## non-crystalline In–Ga–Zn oxide with [In]:[Ga]:[Zn] = 1:3:6, Zn atom (neighbours O at 1.92, 2.00 and 2.45 Å; H at 1.61 Å; nearest metal Zn at 2.75 Å; 1.61 Å from the defect) at an O vacancy with one H 2.5 Å away (charge -1; as H on metal; the missing O was bonded to 1 Ga and 2 Zn; the metals nearest to the vacant site are Zn at 1.3 Å, Ga at 1.7 Å, Ga at 2.8 Å, Zn at 2.9 Å and Zn at 3.4 Å)
r²SCAN ΔSCF results
remark: not checked against measurements; a learned potential made the glass; metals trap two of the electrons, and in HSE06 such forms are almost never as stable as charge +1; without the cell's charged background, about 0.2 eV higher per unit of positive charge
core-level Zn 2p binding-energy shift (relative to its element's mean in the defect-free film): 0.41 eV

## amorphous indium zinc oxide with an atomic In:Zn ratio of 1:3, Zn atom (with a share of the trapped electrons; neighbours O at 1.93 and 2.05 Å; nearest metal Zn at 2.37 Å; 1.65 Å from the defect) at an O vacancy with one H 3.2 Å away (charge -1; as H on metal; the missing O was bonded to 4 Zn; the metals nearest to the vacant site are Zn at 1.5 Å, Zn at 1.6 Å, Zn at 2.0 Å, Zn at 2.7 Å and Zn at 3.2 Å)
HSE06 ΔSCF on r²SCAN geometries results
remark: not checked against measurements; a learned potential made the glass; it may ionize in a larger cell; metals trap two of the electrons, and in HSE06 such forms are almost never as stable as charge +1; without the cell's charged background, about 0.2 eV higher per unit of positive charge
core-level Zn 2p binding-energy shift (relative to its element's mean in the defect-free film): 0.23 eV